bare Mo(110), surface Mo atom (bonded to 10 Mo, and to Si of the adsorbate; level with the adsorbate-free surface's top heavy atom; one of 4 alike) beside reacted SiCl2 (split into Si (on Mo) and 2 × Cl (on Mo)), coverage 0.89 per nm²
functional: PBEsol ΔSCF on r2SCAN+rVV10 geometries
remark: its lab check passed, but had no case like this; other products may be lower
core-level Mo 3d5/2 binding energy (from the Fermi level, calibrated to one measured line): 227.63 eV
core-level Mo 3d5/2 binding-energy shift (relative to the substrate's own line): -0.26 eV